Simulation summary

Crystal; System; Method; Remark; Result
clean W(110) surface; "reaction Hf(OtBu)4 → Hf(OtBu)3* + OtBu* (Hf(OtBu)4 = tetrakis(tert-butoxo)hafnium) at a full inhibitor layer of butanal (bound by butanal → C4H7O* + ½ H2; 4.0 per nm²), less one molecule per cell,, 1.48 nm² supercell, gas pressure 10 Pa"; transition-state theory on optB88-vdW//r2SCAN+rVV10; "not checked against measurements; from a constrained structure, not a true saddle; with estimated vibrations"; "log10 of the net rate per site in s⁻¹, ignoring competing reactions (150 °C) -28.1; log10 of the net rate per site in s⁻¹, ignoring competing reactions (250 °C) -24.1; log10 of the net rate per site in s⁻¹, ignoring competing reactions (350 °C) -21.4"
non-crystalline SiO2 with 4.1 surface OH groups per square nanometer; "reaction O-[C3H9Si]* + MoO2Cl2 → O-MoOCl2(O[C3H9Si])* at a full inhibitor layer of hexamethyldisilazane (bound by SiMe3(NHSiMe3) + H* → SiC3H9* + SiC3H11N; 2.8 per nm²), 1.45 nm² supercell, gas pressure 10 Pa"; transition-state theory on r2SCAN+rVV10; "not checked against measurements; one patch of a glass that a learned potential made; the product can fall back, so it assumes a further step that takes 1 s; the slab has a lower form; with estimated vibrations"; "log10 of the net rate per site in s⁻¹, ignoring competing reactions (250 °C) -11.2; log10 of the net rate per site in s⁻¹, ignoring competing reactions (400 °C) -11.2; log10 of the net rate per site in s⁻¹, ignoring competing reactions (550 °C) -11.7"
clean Ru(0001) surface; "reaction [I]* + Hf(NMe2)4 → NMe2* + [I]Hf(NMe2)3 (Hf(NMe2)4 = tetrakis(dimethylamido)hafnium) at a full inhibitor layer of iodoethane (bound by EtI → C2H4* + I* + ½ H2; 2.5 per nm²), 1.57 nm² supercell, gas pressure 10 Pa"; transition-state theory on optB88-vdW//r2SCAN+rVV10; "not checked against measurements; from a constrained structure, not a true saddle; the products lie above the transition state; with estimated vibrations"; "log10 of the net rate per site in s⁻¹, ignoring competing reactions (150 °C) -15.0; log10 of the net rate per site in s⁻¹, ignoring competing reactions (250 °C) -13.4; log10 of the net rate per site in s⁻¹, ignoring competing reactions (350 °C) -12.2"
clean Cu(111) surface; "reaction HfCp(NMe2)3 → Hf(C5H5)(NMe2)2* + NMe2* (HfCp(NMe2)3 = (cyclopentadienyl)tris(dimethylamido)hafnium) at a full inhibitor layer of 2,2,6,6-tetramethyl-3,5-heptanedione (enol) (bound by Hthd → C11H19O2* + ½ H2; 1.3 per nm²), 1.48 nm² supercell, gas pressure 10 Pa"; transition-state theory on optB88-vdW//r2SCAN+rVV10; "not checked against measurements; an unconfirmed saddle; the inhibitors move aside, over an unknown barrier; the product can fall back, so it assumes a further step that takes 1 s; with estimated vibrations"; "log10 of the net rate per site in s⁻¹, ignoring competing reactions (150 °C) -28.8; log10 of the net rate per site in s⁻¹, ignoring competing reactions (250 °C) -26.6; log10 of the net rate per site in s⁻¹, ignoring competing reactions (350 °C) -25.0"
bare TiN(100) slab; "reaction RuCp2 → C10H9Ru* + H* (by C-H scission, on the surface's metal atoms; RuCp2 = bis(cyclopentadienyl)ruthenium) at a full inhibitor layer of pyridine (bound by pyridine → C5H4N* + ½ H2; 4.5 per nm²), 1.78 nm² supercell, gas pressure 10 Pa"; transition-state theory on r2SCAN+rVV10; "not checked against measurements; from a constrained structure, not a true saddle; other bonds change too; the final products' energy is unknown; with estimated vibrations"; "log10 of the net rate per site in s⁻¹, ignoring competing reactions (150 °C) -47.9; log10 of the net rate per site in s⁻¹, ignoring competing reactions (250 °C) -38.7; log10 of the net rate per site in s⁻¹, ignoring competing reactions (350 °C) -32.4"
amorphous Al2O3 with 7.2 OH per nm²; "reaction O-[C4H12NSi]* + AlMe3 → O-AlMe2* + [C4H12NSi]Me (AlMe3 = trimethylaluminium) at a full inhibitor layer of bis(dimethylamino)dimethylsilane (bound by SiMe2(NMe2)2 + H* → SiC4H12N* + C2H7N; 1.8 per nm²), less one molecule per cell,, 1.11 nm² cell, gas at 10 Pa"; transition-state theory on rev-vdW-DF2//r2SCAN+rVV10; "not checked against measurements; from a constrained structure, not a true saddle; one patch of a glass that a learned potential made; other bonds change too; the slab has a lower form; with estimated vibrations"; "log10 of the net rate per site in s⁻¹, ignoring competing reactions (150 °C) -2.9; log10 of the net rate per site in s⁻¹, ignoring competing reactions (250 °C) -0.4; log10 of the net rate per site in s⁻¹, ignoring competing reactions (350 °C) -0.5"
amorphous Si3N4 film surface with NH2 and NH site densities of 4.3 and 4.3 nm⁻², respectively; "reaction N-H* + MoCl5 → N-MoCl4* + HCl at a full inhibitor layer of pivalic acid (bound by tBuCOOH + NH2* → C5H9O2* + NH3; 3.4 per nm²), less one molecule per cell,, 1.16 nm² supercell, gas pressure 10 Pa"; transition-state theory on HSE06-D3(BJ)//r2SCAN+rVV10; "not checked against measurements; from a constrained structure, not a true saddle; its edge-sharing tetrahedra may be unusually reactive; one patch of a glass that a learned potential made; the slab has a lower form; the true top may be higher; with estimated vibrations"; "log10 of the net rate per site in s⁻¹, ignoring competing reactions (250 °C) 3.9; log10 of the net rate per site in s⁻¹, ignoring competing reactions (400 °C) 3.5; log10 of the net rate per site in s⁻¹, ignoring competing reactions (550 °C) 2.8"
clean Mo(110) surface; "reaction [CHO2]* + Mo(CO)6 → [CHO2]Mo(CO)5* + CO at a full inhibitor layer of HCOOH (bound by HCOOH → CHO2* + ½ H2; 7.2 per nm²), less one molecule per cell,, 1.54 nm² supercell, gas pressure 10 Pa"; transition-state theory on optB88-vdW//r2SCAN+rVV10; "not checked against measurements; with estimated vibrations"; "log10 of the net rate per site in s⁻¹, ignoring competing reactions (150 °C) -11.7; log10 of the net rate per site in s⁻¹, ignoring competing reactions (250 °C) -9.9; log10 of the net rate per site in s⁻¹, ignoring competing reactions (350 °C) -8.6"